Calculated properties

We ran ωB97M-V/SMD//B3LYP-D4 on the first transition state in the aqueous cleavage of the Si-N bond of Si(OSiH3)2(NH2)-NHSiH3 (a cluster model of silicon oxynitride) by H3PO4 with H3O⁺ (3 further explicit waters, etchant at 1 mol/L, its parts already together, associative path; at this point: Si-O forms) and found that its Wiberg bond order between the central Si and the leaving N is 0.81, its charge of the central Si in Knizia's intrinsic atomic orbital scheme is 1.83 e, its net atomic charge of the leaving N from IAO population analysis is -1.16 e and its Wiberg bond index of the forming Si–O bond is 0.21.
When the fifth transition state in the aqueous cleavage of the Si-N bond of Si(NH2)F2-N(SiH3)2 (a cluster model of silicon nitride) by HF with HCl (3 further explicit waters, etchant at 1 mol/L, its parts already together, associative path; at this point: Si-N breaks) is calculated with ωB97M-V/SMD//B3LYP-D4 (remark: a structure keeps a stray imaginary mode), the Wiberg bond order between the central Si and the leaving N is 0.09, the charge of the central Si in Knizia's intrinsic atomic orbital scheme is 1.99 e and the net atomic charge of the leaving N from IAO population analysis is -1.16 e.
We ran ωB97M-V/SMD//B3LYP-D4 on the second intermediate of Si-N bond breaking in the aqueous etching of SiCN by HF (modeled with the SiF3-NHCH3 cluster) (3 further explicit waters, etchant at 1 mol/L, associative path; at this point: adduct) and found that its Wiberg bond order between the central Si and the leaving N is 0.48, its charge of the central Si in Knizia's intrinsic atomic orbital scheme is 2.06 e and its net atomic charge of the leaving N from IAO population analysis is -0.64 e.
When the fourth transition state in the aqueous cleavage of the Si-N bond of Si(NH2)2(OH)-NHSiH3 (a cluster model of silicon nitride) by OH⁻ (6 further explicit waters, etchant at 1 mol/L, associative path; at this point: H transfer) is calculated with ωB97M-V/SMD//B3LYP-D4, the Wiberg bond order between the central Si and the leaving N is 0.49, the charge of the central Si in Knizia's intrinsic atomic orbital scheme is 1.74 e and the net atomic charge of the leaving N from IAO population analysis is -1.04 e.
When the first transition state in the aqueous cleavage of the Si-N bond of Si(SiH3)3-NHSiH3 (a cluster model of silicon-rich nitride) by OH⁻ (3 further explicit waters, etchant at 1 mol/L, associative path; at this point: Si-O forms) is calculated with ωB97M-V/SMD//B3LYP-D4, the Wiberg bond order between the central Si and the leaving N is 0.80, the charge of the central Si in Knizia's intrinsic atomic orbital scheme is 0.53 e, the net atomic charge of the leaving N from IAO population analysis is -1.15 e and the Wiberg bond index of the forming Si–O bond is 0.15.
When the second transition state in the aqueous cleavage of the Si-N bond of Si(OSi(OH)3)(OH)2-NHSiH3 (a cluster model of nitride with silica on it) by F⁻ with NH4⁺ (3 further explicit waters, etchant at 1 mol/L, its parts already together, associative path; at this point: H transfer) is calculated with ωB97M-V/SMD//B3LYP-D4, the Wiberg bond order between the central Si and the leaving N is 0.56, the charge of the central Si in Knizia's intrinsic atomic orbital scheme is 1.90 e and the net atomic charge of the leaving N from IAO population analysis is -1.03 e.
We ran ωB97M-V/SMD//B3LYP-D4 on the third transition state in the aqueous cleavage of the Si-N bond of SiF3-NHSi(CH3)3 (a cluster model of SiCN) by acid hydrolysis with H3O⁺ (3 further explicit waters, etchant at 1 mol/L, associative path; at this point: H transfer) and found that its Wiberg bond order between the central Si and the leaving N is 0.56, its charge of the central Si in Knizia's intrinsic atomic orbital scheme is 2.02 e and its net atomic charge of the leaving N from IAO population analysis is -0.95 e.
When the first intermediate of Si-N bond rupture in Si(CH3)(NH2)2-NHSiH3 (cluster representation of SiCN) by HF2⁻ and NH4⁺ in water (3 further explicit waters, etchant at 1 mol/L, its parts already together, associative path; at this point: adduct) is calculated with ωB97M-V/SMD//B3LYP-D4, the Wiberg bond order between the central Si and the leaving N is 0.76, the charge of the central Si in Knizia's intrinsic atomic orbital scheme is 1.71 e, the net atomic charge of the leaving N from IAO population analysis is -1.18 e and the Si-F Wiberg bond order (new bond) is 0.46.
When the second intermediate in the aqueous cleavage of the Si-N bond of Si(NH2)F2-N(SiH3)2 (a cluster model of silicon nitride) by two HF (3 further explicit waters, etchant at 1 mol/L, its parts already together, associative path; at this point: adduct) is calculated with ωB97M-V/SMD//B3LYP-D4, the Wiberg bond order between the central Si and the leaving N is 0.61, the charge of the central Si in Knizia's intrinsic atomic orbital scheme is 1.91 e and the net atomic charge of the leaving N from IAO population analysis is -1.33 e.
When aqueous H2PO4⁻ + Si(NH2)F2-N(SiH3)2 (nitride cluster model), fourth transition state of Si-N bond cleavage (3 further explicit waters, etchant at 1 mol/L, associative path; at this point: H transfer) is calculated with ωB97M-V/SMD//B3LYP-D4, the Wiberg bond order between the central Si and the leaving N is 0.62, the charge of the central Si in Knizia's intrinsic atomic orbital scheme is 1.84 e and the net atomic charge of the leaving N from IAO population analysis is -1.32 e.
We ran ωB97M-V/SMD//B3LYP-D4 on the second intermediate in the aqueous cleavage of the Si-N bond of SiF2-NH in the ring SiF2NH(SiH2NH) (a cluster model of silicon nitride) by water (3 further explicit waters, in pure water, associative path; at this point: adduct) and found that its Wiberg bond order between the central Si and the leaving N is 0.29, its charge of the central Si in Knizia's intrinsic atomic orbital scheme is 1.93 e, its net atomic charge of the leaving N from IAO population analysis is -0.98 e and its Si-O Wiberg bond order (new bond) is 0.74.
When the intermediate in the aqueous cleavage of the Si-N bond of SiF3-NHSiH3 (a cluster model of silicon nitride) by acid hydrolysis with H3O⁺ (no further explicit waters, etchant at 1 mol/L, associative path; at this point: adduct) is calculated with ωB97M-V/SMD//B3LYP-D4, the Wiberg bond order between the central Si and the leaving N is 0.53, the charge of the central Si in Knizia's intrinsic atomic orbital scheme is 2.06 e, the net atomic charge of the leaving N from IAO population analysis is -0.94 e and the Si-O Wiberg bond order (new bond) is 0.43.